Simulation summary

At the HSE06 on r²SCAN geometries level, 1.5×10²¹ cm⁻³ N-doped Si3Ge (P-4m2 host, Ge-site dopant fraction 12.5%) (ordered alloy, periodic array of neutral dopants, at the undoped r2SCAN lattice, site symmetry m, no spin-orbit coupling) (remark: not checked against measurements; another form is close in energy, and other methods may prefer it) shows a ΔE_VBM (doped − undoped, lowest sublevel, minority spin) of -0.140 eV, a spectral weight of the lowest-energy component of the split valence band maximum in the minority-spin channel of 47 %, a doping-induced shift of the second-lowest level of the split valence band edge (minority spin) of -0.035 eV and a minority-spin spectral weight of the second-lowest level of the split valence band edge of 32 %.

At the ωB97M-V//ωB97X-D3(BJ) level, the gas-phase dissociative electron attachment e⁻ + GaMe(SiMe3) → GaMe + SiMe3⁻ (remark: not checked against measurements) shows a thermochemical threshold E_th(0 K) of 0.30 eV.

At the ωB97M-V without VV10//ωB97X-D3(BJ) level, gaseous GaBr3(C2H4) (name: tribromo(ethylene)gallium) (remark: not checked against measurements) shows a mean electronic polarisability at zero frequency of 17.8 Å³.

At the RPBE//rev-vdW-DF2 level, Al(CH3)2Cl* dissociation into Al(CH3)Cl* and CH3* on Mo(110) (remark: this method puts whole depositions too far uphill; a pose with a barely broken bond is lower) shows an energy of reaction with all species adsorbed separately of -0.26 eV.

At the rev-vdW-DF2 level, SiN* → N* + Si* on Ir(111) (remark: not checked against measurements) shows an energy of reaction with all species adsorbed separately of -0.65 eV.

At the CCSD(T)//PBE0-D3(BJ) level, the gas-phase reaction Pb(NMe2)4 → PbH(NMe2)3 + MeN=CH2 (remark: not checked against measurements) shows a ΔH_298K for the reaction of 72.2 kJ mol⁻¹.

At the transition-state theory on r²SCAN+rVV10 level, the reaction O-H* + SiH(NMe2)3 → O-SiH(NMe2)2* + HNMe2 (SiH(NMe2)3 = tris(dimethylamino)silane) on amorphous SiO2 with 4.1 OH per nm² (1.45 nm² cell, gas at 10 Pa) (remark: this method missed its lab check on sticking probabilities; one patch of a glass that a learned potential made; the slab has a lower form) shows a log10(net TOF / s⁻¹) at 150 °C, without competing reactions of 2.6, a log10(net TOF / s⁻¹) at 250 °C, without competing reactions of 1.5, a log10(net TOF / s⁻¹) at 350 °C, without competing reactions of 0.7 and a log10(net TOF / s⁻¹) at 450 °C, without competing reactions of 0.2.

According to HSE06, S-site vacancy in a freestanding monolayer of the 1T polytype of PtS2 (remark: a hybrid suits the metal reservoir poorly; not checked against measurements) has a neutral formation energy referenced to α-S of 2.02 eV, an E_f (q = 0, Pt-rich) of 1.30 eV and an E_f (q = 0, S-rich) of 2.02 eV.

At the r²SCAN+rVV10 level, a reconstruction of the F-bearing fluorinated (10-10) face of hexagonal wurtzite ZnO, with 2.2 O removed per nm² and 2 F put in place of each (1.34 nm² supercell) (remark: a rebuilt layer, which a real surface needn't reach) shows a mean Bader charge before modification of surface Zn bonded to 1 F of the added atoms of 1.34 e, a mean atoms-in-molecules (AIM) Bader charge after the modification for surface Zn having 1 added F in its coordination shell of 1.39 e, a pre-modification mean length of intact back-bonds to F and O at surface Zn sites that receive 1 added F of 1.964 Å and a mean bond distance ⟨r⟩ after surface treatment for the surviving backbonds to F and O of a surface Zn atom with 1 newly attached F of 1.993 Å.

According to one-shot HSE06 on r²SCAN+rVV10 orbitals and geometries, free-standing ZrO2(111) (cubic P-43m parent phase, thickness of 5 cation layers) (at -1.5% biaxial strain, bare, held to its symmetry) (remark: not checked against measurements; keeps its phase only while its symmetry is held) has a surface energy per unit area (mean of both faces, relative to the equally strained crystal) of 1.0 J/m^2 and a total energy minus that of the strain-free bulk P21/c structure of 398.0 meV per cation.

According to PBEsol, the ledge along [3-31] on the (110)-oriented surface of Si2 W1 (C11b structure, unreconstructed, one layer high, from the vicinal (2 1 -3) surface with terraces 3.4 Å wide) (remark: such dipoles came out smaller than the few measured ones) has a step dipole per period along the edge (positive values lower the work function) of 0.027 D.

According to r²SCAN+rVV10, monoclinic P21/c ZrO2 doped with 3.12% C on the cation sites (fully relaxed Zr31CO64 supercell, one special quasi-random structure) (remark: not checked against measurements) has a calculated bandgap (counting any defect levels) of 4.1 eV.

According to a collision-limit estimate on ωB97M(2)//PBE0-D3(BJ) with Lindemann falloff, the gas-phase reaction IrCl(CO)3 → IrCl(CO)2 + CO (remark: not checked against measurements) has an upper-limit log10 k (k in s⁻¹) at 300 °C with 100 Pa of N2 as bath gas of 2.3.

According to PW6B95-D3(BJ)//ωB97X-D3(BJ), the product-side complex on the gas-phase pathway from H2O + Si(OCH3)(OSiH3)3 to Si(OH)(OSiH3)3 + CH3OH (singlet; second reactant: a molecular model of a methoxy group; surface modeled: silica) (remark: not checked against measurements) has a relative enthalpy at 298 K (vs. separated reactants) of -22.8 kJ mol⁻¹.

At the binary-encounter-Bethe (BEB) theory on Hartree-Fock orbitals with an ωB97M-V threshold level, gaseous Re(O)H (name: hydridooxorhenium) (remark: not checked against measurements; Hartree-Fock's electronic state may differ from DFT's; a ground state's spin is unsure) shows a peak electron-impact total ionization cross section (TICS) of 6.85 Å² and a position of the maximum in the electron ionisation cross-section of 76 eV.

At the r²SCAN+rVV10//rev-vdW-DF2 level, cyclo[CH2CH2CH2CH2CH2CH]* on Si-terminated Mo5Si3(110) (remark: the same calculation in rev-vdW-DF2 missed its lab check) shows a formation energy (reference species: CH4(g), H2(g)) of 4.20 eV.

According to HSE06 on r²SCAN geometries, an O atom (neighbours Ga at 1.88 Å (which has 4 O), Ga at 1.95 Å (4 O), Ga at 2.02 Å (4 O); 1.68 Å from the defect) at an O vacancy (charge +2; the missing O was bonded to 1 In and 2 Ga; nearest metals Ga at 1.9 Å, Ga at 2.0 Å, In at 2.4 Å, Ga at 3.3 Å and Ga at 3.5 Å) in amorphous InGaZnO4 of low density (4.75 g/cm³) (remark: such values missed their lab check; a learned potential made the glass) has a ¹⁷O quadrupole coupling constant (C_Q) of 6.03 MHz and an electric-field-gradient (EFG) asymmetry η of 0.29.

At the HSE06 ΔSCF level, a Si atom (bonded to 3 O at 1.64 to 1.72 Å and 1 Al at 2.40 Å; 3.1 Å from the defect's centre; 0.4 Å into the amorphous Al2O3 from the interface) at an O vacancy with added F (charge -1; 1.1 Å into the amorphous Al2O3 from the interface) in a stack of a-Al2O3-coated a-SiO2 (remark: atoms' shifts narrowly missed their lab check; one small model of the interface; atoms move off their sites; the frozen core made Si's shifts 12% too large in test molecules; includes this model's interface dipole) shows a ΔE_B(Si 2p) referenced to the average line position inside the a-SiO2 layer without the defect of -2.67 eV.

At the LAK + Boltzmann transport with a constant mean free path level, P4 Ru6 Sc1 in #187 (r²SCAN geometry) (remark: not checked against measurements) shows a transverse ordinary magnetoresistance Δρ/ρ_0 (three-axis mean, B × mean free path = 100 T·nm) of 1.6 %, a transverse ordinary magnetoresistance Δρ/ρ_0 (three-axis mean, B × mean free path = 1000 T·nm) of 47 %, an ordinary (orbital) longitudinal magnetoresistance averaged over three axes at a field–mean-free-path product of 100 T nm of 0.93 % and an ordinary (orbital) longitudinal magnetoresistance averaged over three axes at a field–mean-free-path product of 1000 T nm of 25 %.

At the r²SCAN+rVV10 level, boron-doped wurtzite Al0.75Sc0.25N (2.08% of cation sites) (zero stress, single Al35Sc12BN48 SQS, lowest-energy unconstrained switching path found, 48 f.u. reversed) shows an average volume per cation in the transition-state structure of 22.42 Å³, an axial ratio c/a at the transition state of 1.528 and a calculated bandgap (at the transition state) of 3.2 eV.

At the ωB97M-V//ωB97X-D3(BJ) level, the gas-phase ion-pair formation e⁻ + InF3(thf) → InF3⁻ + THF⁺ + e⁻ (thf: tetrahydrofuran) (remark: not checked against measurements) shows a thermochemical threshold E_th(0 K) of 8.09 eV.

At the PBEsol level, the band of the torsion of OH bonded to Ge (2 modes per cell) on Ge(100)-(2×1):H,OH (one of each per dimer, OH at the same end of every dimer in a row) (1.3 nm² surface cell) (remark: not checked against measurements; rough, from few k-points) shows an IR intensity per cell summed over both in-plane directions of 270 km/mol.

According to LAK on r²SCAN geometries, an O atom (bonded to 3 Ga; to 4 Ga without the defect; 3.57 Å from the defect) at interstitial H (charge +1; as a hydroxyl; nearest metals Ga at 2.4 Å, Ga at 2.5 Å, Ga at 2.7 Å, Ga at 3.1 Å and Ga at 3.3 Å) in amorphous Ga2O3 (remark: such values missed their lab check; a learned potential made the glass; includes a lasting rearrangement of the glass) has a ¹⁷O quadrupole coupling constant (C_Q) of 4.92 MHz.

At the transition-state theory on r²SCAN+rVV10 level, the etch step (*Ge)2(*GeF)SiF + HF(g) → (*Ge)(*GeF)SiF2 + *GeH (HF breaking the Si-Ge back bond; Ge in place of three of the site's Si neighbours) on F-terminated Si(100)-(2×1) (one F per dimer atom) (cell area 1.18 nm²) (remark: this method missed its lab check on barriers) shows a base-10 logarithm of the reaction rate in s⁻¹ per unoccupied site, starting from the gaseous reactant at 1 Torr and 25 °C of -13.8, a base-10 logarithm of the reaction rate in s⁻¹ per unoccupied site, starting from the gaseous reactant at 1 Torr and 250 °C of -6.7, a base-10 logarithm of the reaction rate in s⁻¹ per unoccupied site, starting from the gaseous reactant at 1 Torr and 600 °C of -2.8, a log₁₀[k(25 °C)/s⁻¹] for reaction from the adsorbed complex of -11.0, a log₁₀[k(250 °C)/s⁻¹] for reaction from the adsorbed complex of -1.2 and a log₁₀[k(600 °C)/s⁻¹] for reaction from the adsorbed complex of 3.9.

At the LC-ωPBE-D3(BJ)/SMD//B3LYP-D4 level, Ge–S hydrolysis (cluster: GeH2(OH)-SGeH3, model for: GeS2, reagent and solvent: water) (associative pathway in pure water, 3 extra explicit H2O) (remark: this method missed its lab check) shows a reactant-complex free energy at 25 °C, referenced to the free reactants of 16.5 kJ mol⁻¹, a ΔG‡(TS1) relative to separated reactants (Ge–O formation + 3 H transfers, 25 °C) of 92.7 kJ mol⁻¹, a ΔG_IM relative to the sum of the isolated reactants (adduct intermediate, T = 25 °C) of 93.5 kJ mol⁻¹ and a Gibbs free energy of the product complex relative to the separated reactants at 25 °C of 37.3 kJ mol⁻¹.

At the r²SCAN-D4//ωB97X-D3(BJ) level, an intermediate of the gas-phase ligand exchange Hf(N(CH3)2)4 + BH3 → HfH(N(CH3)2)3 + BH2N(CH3)2 (S = 0, new bonds formed and old bonds not yet broken) (remark: not checked against measurements) shows a relative enthalpy at 298 K (vs. separated reactants) of -215.6 kJ mol⁻¹.

At the HSE06 level, a copper substitutional on titanium in anatase TiO2 (charge -2, spin 1/2, about C2v symmetry, nucleus: Ti with 6 O at 1.85 to 2.01 Å, 3.72 Å from the atom with the most spin, mean of 2 alike) (remark: hardly checked against measurements for such a metal) shows an isotropic hyperfine parameter a for ⁴⁷Ti of -0.71 MHz and an axial component of the ⁴⁷Ti hyperfine tensor, (A∥ − a_iso)/2 of -0.29 MHz.

At the detailed balance with unit sticking on r²SCAN+rVV10//rev-vdW-DF2 level, SiF3N(CH3)2 on Si-terminated hexagonal MoSi2(10-11) (remark: the same calculation in rev-vdW-DF2 missed its lab check on binding energies) shows a log10 of the desorption rate constant in s⁻¹ at 200 °C of 11.7, a log10 of the desorption rate constant in s⁻¹ at 300 °C of 12.6 and a log10 of the desorption rate constant in s⁻¹ at 400 °C of 13.1.

According to ωB97M-V/SMD//B3LYP-D4 with no outer waters, the aqueous species Pt(NH3)(OH)(H2O)2⁺ (square-planar coordination, spin singlet) has an energy of the highest occupied molecular orbital of -9.459 eV, a LUMO level (possibly a diffuse orbital) of 0.649 eV, a solvation energy from a continuum solvent model of -333.7 kJ mol⁻¹ and a dipole moment relative to the centre of mass of 9.22 D.

At the a collision-limit estimate on PBE0-D3(BJ) level, the gas-phase reaction ZrI(OMe)3 → Zr(OMe)3 + I (remark: not checked against measurements) shows a common logarithm of an upper bound on the high-pressure-limit rate constant in s⁻¹ at 200 °C of -21.6, a common logarithm of an upper bound on the high-pressure-limit rate constant in s⁻¹ at 300 °C of -14.7 and a common logarithm of an upper bound on the high-pressure-limit rate constant in s⁻¹ at 400 °C of -9.9.

At the PW6B95-D3(BJ)//ωB97X-D3(BJ) level, the association complex formed by ScBr3 and SiH2Cl2 in the gas phase before they exchange ligands to yield ScBr2Cl and SiH2BrCl (singlet state) (remark: not checked against measurements) shows a relative enthalpy at 298 K (vs. separated reactants) of -69.5 kJ mol⁻¹.

At the ωB97M-V/SMD//B3LYP-D4 with no outer waters level, the neutral complex [Cu(C6H4N3)(H2O)] in water (linear, singlet, ligand bound by 1 ring N; ligand, in any protonation state: benzotriazole) shows an energy of the highest occupied molecular orbital of -8.424 eV, a LUMO level (possibly a diffuse orbital) of 0.627 eV, a solvation energy from a continuum solvent model of -115.3 kJ mol⁻¹ and a total dipole moment of 13.32 D.